Formula, Space group, Functional, Remark, Energy of formation [eV per atom], experiment
ZrCl4, P2/c, BLYP, it relaxed far from the starting structure, -1.94, "formation enthalpy = -980.52 kJ/mol, or -2.0325 eV/atom (polycrystal, 298.15 K, chlorination calorimetry)"
SnZrS3, Pnma, "r2SCAN+rVV10, corrected for spin-orbit coupling", -, -1.30, -